Calculated properties

Calculations on ordered K$_{0.5}$Na$_{0.5}$CuSe in No. 164 ((0001) biaxial strain, ε = -2%) with r2SCAN yield an elastic strain energy of 8.955 meV atom⁻¹ and a mean in-plane stress (negative in compression) of -3.408 GPa.
With PBEsol, we obtain for Mg2SiS4 in Fd-3m (remark: doubtful) a static dielectric constant κ of 11.5.